Simulation summary

rhombohedral BaPdF6 [No. 148] by r2SCAN (remark: elastically unstable) => stiffness matrix element C11 36.8 GPa, stiffness matrix element C12 19.9 GPa, stiffness matrix element C13 13.9 GPa, stiffness matrix element C33 41.6 GPa, stiffness matrix element C44 12.7 GPa, stiffness matrix element C14 -1.4 GPa
tetragonal NiPd4AlAs [No. 123] by r2SCAN => volume 15 Å³ per atom
monoclinic CeYO2Se [No. 8] by r2SCAN => energy separation to the next valence band of the same spin 1.99 eV, energy offset to the valence-band maximum of the other spin channel 2.06 eV
Ho3Rh3Ga8 [Immm] by r2SCAN => stiffness matrix element C44 51.7 GPa, stiffness matrix element C55 76.3 GPa, stiffness matrix element C66 55.7 GPa
Sc3FeZn2 [P4/mmm] by r2SCAN => nearest-neighbour Sc–Fe distance 2.79 angstrom, nearest-neighbour Sc–Zn distance 2.89 angstrom
V4Ga3Al2 [C2/m] by r2SCAN => NN V–V separation 2.62 angstrom, nearest-neighbour V–Al distance 2.63 angstrom, nearest-neighbour V–Ga distance 2.68 angstrom
monoclinic Bi2HgO4 [No. 12] by r2SCAN+rVV10 => n(Bi 6s) per atom summed over filled states 1.7, centre of gravity of the occupied Bi 6s states with respect to the top of the valence band -8.47 eV, n(Bi 6p) per atom summed over filled states 1.4, centre of gravity of the occupied Bi 6p states with respect to the top of the valence band -3.57 eV, n(Hg 5d) per atom summed over filled states 9.7, centre of gravity of the occupied Hg 5d states with respect to the top of the valence band -6.14 eV
monoclinic CsPN2 [No. 15] by r2SCAN => volume 20 Å³ per atom
trigonal RbLiPuCl6 [No. 163] by r2SCAN+U => magnetic moment per atom 0.4 μ_B/atom
Co(OH)2 [C2/m] by HSE06 => computed smallest direct gap 4.33 eV
hexagonal BaPt3Au2 [No. 191] by r2SCAN => nearest-neighbour Pt–Au distance 2.76 angstrom, nearest-neighbour Ba–Au distance 3.24 angstrom
Rb2V3F8 [C2/m] by r2SCAN+U => CBM effective mass 0.61 m_e
Sr2PdPt3In4 [P-4m2] by r2SCAN => unscreened Drude plasma energy 4.52 eV, unscreened plasma energy (minimum over polarisation directions) 3.36 eV, lowest plasmon energy 10.63 eV, LSPR quality factor −ε′/ε″ (λ = 633 nm) 0.72, solar absorptance αs (opaque) 33 %, luminous transmittance T_lum for a 10 nm thin film 37 %
orthorhombic Ta6Mn5Ru [No. 71] by r2SCAN => volume 14 Å³ per atom
orthorhombic Sr2ZnSbS5 [No. 36] by r2SCAN => n(Zn 3d) per atom summed over filled states 10, centre of gravity of the occupied Zn 3d states with respect to the Fermi energy -6.53 eV, n(Sb 5s) per atom summed over filled states 1.7, centre of gravity of the occupied Sb 5s states with respect to the Fermi energy -9.21 eV, n(Sb 5p) per atom summed over filled states 2.4, n(S 3p) per atom summed over filled states 5.0
SrPtBi3 [Pmn21] by r2SCAN+rVV10 => electronic density of states at the Fermi level N(EF) 0.42 per eV per atom
monoclinic Ba2Cu2HfS5 [No. 12] by HSE06 => computed bandgap energy 1.1 eV
Ba2CaIr3O12 [C2/m] by r2SCAN => mean atoms-in-molecules (AIM) charge on Ba 1.69 e, mean atoms-in-molecules (AIM) charge on Ca 1.64 e, mean atoms-in-molecules (AIM) charge on Ir 2.26 e, mean atoms-in-molecules (AIM) charge on O -0.98 e
Pd8Pt2Sb [C2/m] by r2SCAN => Pd 4d partial density of states at the Fermi level per eV per Pd atom 0.89, Pt 5d partial density of states at the Fermi level per eV per Pt atom 1.46, Sb 5s partial density of states at the Fermi level per eV per Sb atom 0.11, Sb 5p partial density of states at the Fermi level per eV per Sb atom 0.26
orthorhombic CsBrF4 [No. 71] by r2SCAN shifted to the HSE06 gap => refractive index along the a axis at 589 nm 1.44, refractive index nb at 589 nm 1.77, RI at 589 nm (along c) 1.78
tetragonal Hf2TiAuN [No. 123] by r2SCAN => n(N 2p) per atom summed over filled states 4.1, centre of gravity of the occupied N 2p states with respect to the Fermi energy -5.63 eV
MgNi3Ga2 [P63/mmc] by r2SCAN => unscreened Drude plasma energy 5.41 eV, unscreened plasma energy (minimum over polarisation directions) 4.08 eV, lowest plasmon energy 15.66 eV, LSPR quality factor −ε′/ε″ (λ = 633 nm) 0.57, solar absorptance αs (opaque) 38 %, luminous transmittance T_lum for a 10 nm thin film 33 %
monoclinic ScTaNb2C4 [No. 10] by r2SCAN => stiffness matrix element C11 555 GPa, stiffness matrix element C12 135 GPa, stiffness matrix element C13 157 GPa, stiffness matrix element C22 558 GPa, stiffness matrix element C23 157 GPa, stiffness matrix element C33 531 GPa
monoclinic CsNp(SO4)2 [No. 14] by r2SCAN+U => depth of the other spin channel's band edge below the valence band maximum 2.37 eV, opposite-spin conduction band edge above the CBM 0.82 eV